First-principles data

According to DFT (PBEsol), polar orthorhombic (Pca21) HfO<sub>2</sub> with Sc on 3.12% of the cation sites and P on 3.12% of the cation sites (0 GPa, Hf<sub>30</sub>ScPO<sub>64</sub> quasirandom supercell, single configuration, single domain, 1-axis on the long axis, 3-axis on the polarization vector as defined from cubic fluorite) (remark: not checked against measurements) has a second-order elastic constant C11 of 347 GPa, a second-order elastic constant C22 of 363 GPa, a second-order elastic constant C33 of 363 GPa, a second-order elastic constant C23 of 129 GPa, a second-order elastic constant C13 of 112 GPa and a second-order elastic constant C12 of 134 GPa.
At the hybrid DFT (HSE06) level, La on Zr's site next to Y on Hf's site in HfZrO4 (Pc) (polar orthorhombic phase, Hf and Zr in alternate (001) planes, charge -1, spin 1/2, about C1 symmetry, nucleus: Y with 7 O at 2.19 to 2.31 Å, part of the defect, 4.5 Å from the atom with the most spin) (remark: this charge is never the stable one) shows a spin density integrated over the atom's Voronoi cell of 0.000 electrons.
According to r2SCAN ΔSCF on r2SCAN+rVV10 geometries, a surface Hf atom (bonded to 4 O and 2 F, and to Cl of the adsorbate; 1.0 Å below the adsorbate-free surface's top heavy atom) beside intact adsorbed TiCl4 on HfO<sub>2</sub>(001) (monoclinic, fluorinated, bridging F: 7.6 nm⁻²) (at a coverage of 0.95/nm²) (remark: its lab check passed, but had no case like this; one of several forms of this termination; the surface is metastable, as it has a lower form; less sure for a transition metal in a compound) has a Hf 4f7/2 CLS relative to the substrate component of 0.06 eV, an initial-state Hf 4f7/2 chemical shift referenced to the substrate signal of -0.13 eV and a final-state contribution to the Hf 4f7/2 core-level shift relative to the substrate peak of 0.19 eV.
At the PBEsol at r2SCAN's lattice level, a hydrogen–arsenic defect pair (H<sub>i</sub>–As<sub>Ga</sub>) in cubic GaAs (charge +1, C3v symmetry, local vibrational mode: the 2nd highest of 2, a bend or wag of H across its bond to As, 2-fold degenerate) shows a vibrational wavenumber in the harmonic approximation using a cell with 64 sites and a single k point of 666 1/cm.
At the DFT (r2SCAN) level, diffusion of the Mg<sub>Be</sub>-V<sub>Be</sub> complex in alpha-BeO (path: the lowest for long-range travel within one plane, charge -2) (remark: a rival form or path lies close; not checked against measurements) shows a lowest principal value of the elastic dipole difference, saddle point minus orientation-averaged ground state (positive = expansive) of -6.2 eV, a ΔP<sub>2</sub> (ΔP<sub>1</sub> ≤ ΔP<sub>2</sub> ≤ ΔP<sub>3</sub>), principal values of the saddle-point elastic dipole minus the orientation-averaged ground-state dipole, positive = expansive of 1.2 eV and a ΔP<sub>max</sub>, largest principal elastic dipole of the transition state after subtracting the orientation-averaged ground-state dipole (positive for dilatation of the crystal) of 5.5 eV.
At the HSE06 on r2SCAN+rVV10 geometries level, polar orthorhombic (Pca21) ZrO2 with Ca on 6.25% of the cation sites and compensating vacancies on 3.12% of the O sites ((111) film at 0% biaxial strain, one quasi-random Zr30Ca2O62 cell, uniform polarization reversal with oxygen crossing the cation planes, through Pbcm) (remark: not checked against measurements; the polar phase is strongly distorted) shows a transition-state energy for polarization switching, relative to the initial polar state of 179.1 meV per formula unit.
According to HISS, chlorine substituting for oxygen in amorphous gallium zinc oxide with Ga:Zn = 2:1 (E<sub>F</sub> at the CBM, chemical potentials referenced to ½Cl<sub>2</sub> and ½O<sub>2</sub>) (remark: a learned potential made the glass; not checked against measurements) has a std. dev. of formation energy over sites, q = +1 of 0.58 eV.
According to ωB97M-V//r2SCAN+rVV10, the reaction La(N2H4)* + N2H4(g) → La(N2H4)2* at a top La atom (originally bonded to 8 Cl) on (10-10) LaCl<sub>3</sub> (1.96 nm^2 surface supercell) (remark: not checked against measurements; a state may be metastable) has a ΔE<sub>rxn</sub> for the ligand-uptake step of -0.81 eV.
According to rev-vdW-DF2//r2SCAN+rVV10, the reaction Ca(OCH3)* + F* + Si(CH3)3(OCH3)(g) → Ca(OCH3)2* + SiF(CH3)3(g) at a top Ca atom (originally bonded to 7 F) on (111) CaF<sub>2</sub> (1.52 nm^2 surface supercell) (remark: not checked against measurements) has a ΔE<sub>rxn</sub> for the ligand-uptake step of 0.24 eV.
At the ωB97X-D3(BJ) level, the transition state of the gas-phase protolysis MoO2I2 + (CH3)3CNH2 → MoO2((CH3)3CNH)I + HI (singlet path) shows an absolute frequency of the imaginary mode of 907 1/cm and a q<sub>Hirshfeld</sub> (first reactant fragment) of -0.18 e.
According to optB86b-vdW on r2SCAN geometries, Ge migration by the vacancy mechanism in Ru2Al3 (I4/mmm) (starting from Ge on Ru's site and a vacancy of Ru, whose lowest pair has Ge moved to Al's site, rich limits set by the pure elements or spontaneous vacancies, ignoring other compounds) (remark: the same calculation in r2SCAN missed its lab check; an upper bound; diffusion in real samples may be far faster) has an E<sub>a</sub> for diffusion, equilibrium c<sub>v</sub>, Ru-rich of 4.99 eV and an E<sub>a</sub> for diffusion, equilibrium c<sub>v</sub>, Al-rich of 3.31 eV.
According to r2SCAN+rVV10, wurtzite-type GaN with calcium substituted on 12.5% and tin on 12.5% of the cation sites (no applied stress, one SQS realization with cell contents Ga<sub>36</sub>Ca<sub>6</sub>Sn<sub>6</sub>N<sub>48</sub>) has a mean Bader charge on Ga atoms of 1.65 e.
According to optB88-vdW on rev-vdW-DF2 geometries, an ordered monolayer of the thiol C2H6S (R-SH → RS* + H*, R = ethyl, H* on a surface anion) on bare (10-10) surface of AlN (4.32 × 10¹⁴ molecules/cm², 2 per cell) (remark: not checked against measurements) has a reaction energy per molecule relative to the uncoated surface and gas-phase molecules (negative = favorable) of -3.16 eV.
According to hybrid DFT (HSE06), O-vacancy defect near the interface between HfO<sub>2</sub> and Si(001) (a-HfO<sub>2</sub>, 6.5 Å from interface 1 = upper Si(001) surface in contact with HfO<sub>2</sub>) (remark: one site in one model; a lower structure may be missing; this method missed its lab check) has a (+2/+1) charge transition level above the Si VBM of 0.87 eV.
According to G0W0@ωB97X-D3(BJ)//ωB97X-D3(BJ), gaseous ZrCl2(OMe)2 (name: dichlorodimethoxozirconium) (remark: not checked against measurements) has an IE of occupied level 1, numbered from the top with degenerate levels merged of 11.1 eV, an IE of occupied level 2, numbered from the top with degenerate levels merged of 11.1 eV, an IE of occupied level 3, numbered from the top with degenerate levels merged of 11.6 eV, an IE of occupied level 4, numbered from the top with degenerate levels merged of 11.8 eV, an IE of occupied level 5, numbered from the top with degenerate levels merged of 12.2 eV and an IE of occupied level 6, numbered from the top with degenerate levels merged of 12.5 eV.
At the ωB97X-D3(BJ) level, the gas-phase ligand-exchange TS for ReF<sub>6</sub> + Al(C<sub>2</sub>H<sub>5</sub>)<sub>3</sub> → Re(C<sub>2</sub>H<sub>5</sub>)F<sub>5</sub> + Al(C<sub>2</sub>H<sub>5</sub>)<sub>2</sub>F (doublet pathway) shows an interatomic distance R(Al-F) of the incipient bond of 2.00 Å and a Mayer bond order of the developing aluminum–fluorine bond of 0.29.